First-principles data

Calculations on oxygen interstitial near the heterointerface of an amorphous ZrO2 film on amorphous Al2O3 (5.3 Å into the amorphous ZrO2 from interface 1, bonded to 1 O + 2 Zr at charge +2, bonded to 3 Zr at charge -2) with hybrid DFT (HSE06) (remark: one site in one model; not converged with the cell's size; its depth differs with its charge; this method missed its lab check) yield an E(0/-2) − EV, with EV of amorphous ZrO2 of 1.72 eV, a trap depth below the conduction band of amorphous ZrO2, 0/-2 transition of 3.35 eV, an E(0/-2) − EV, with EV of amorphous Al2O3 of 1.74 eV and a trap depth below the conduction band of amorphous Al2O3, 0/-2 transition of 3.70 eV.